Simulation summary

hybrid DFT (HSE06) predicts that the vacancy–zirconium complex (V$_\text{N}$–Zr$_\text{Al}$) in wurtzite aluminium nitride in P6$_3$mc, hexagonal (charge 0, spin 1, about Cs symmetry, nucleus: Al with 3 N at 1.89 to 1.92 Å, 2.84 Å from the atom with the most spin) has an aluminum-27 nuclear quadrupole coupling eQV_zz/h of 6.99 MHz, a quadrupolar asymmetry parameter η$_Q$ of 0.20, an atomic spin population (Voronoi partitioning) of 0.200 electrons, an atomic s spin population ρ$_s$ (PAW sphere) of 0.014 electrons, a spin-up minus spin-down p occupation in the atom's PAW sphere of 0.035 electrons and a d-orbital spin population in the atom's PAW sphere of 0.012 electrons.

hybrid DFT (HSE06) predicts that C on O's site next to La on Al's site in α-Al2O3 in R-3c (charge -1, spin 1/2, about C1 symmetry, nucleus: Al with 5 O at 1.88 to 2.06 Å and 1 C at 1.89 Å, 1.89 Å from the atom with the most spin) has an aluminum-27 nuclear quadrupole coupling eQV_zz/h of -15.7 MHz, a quadrupolar asymmetry parameter η$_Q$ of 0.19, an atomic spin population (Voronoi partitioning) of 0.011 electrons, an atomic s spin population ρ$_s$ (PAW sphere) of -0.004 electrons, a spin-up minus spin-down p occupation in the atom's PAW sphere of -0.001 electrons and a d-orbital spin population in the atom's PAW sphere of 0.005 electrons.